compound  space group  case  theory  remark  result
Ag2CoAl  Fm-3m  -  MACE-MPA-0 (machine-learned potential)  -  frequency of the lowest Γ-point optical mode (negative values denote imaginary frequencies) 120.1 cm^-1
ZrTiS2Se2  Pm  +2.4% biaxial strain in the (100) plane  PBEsol  doubtful  density of states within about 0.2 eV of the Fermi energy 0.114 states/eV per atom
AlGaIn₂N₄  Cm  +2% (001) biaxial strain, out-of-plane dimension fixed  WC  -  calculated direct gap Eg,dir 0.562 eV
TaTiC₂  P4/mmm  under uniaxial strain of -1% in the [100] direction  r2SCAN  -  frequency of the lowest Γ-point optical mode (negative values denote imaginary frequencies) 239.2 cm^-1